Simulation summary

BaPb2SrO4 in Cmmm; HSE06; average distance from Pb to its 6 nearest neighbors 2.636 Å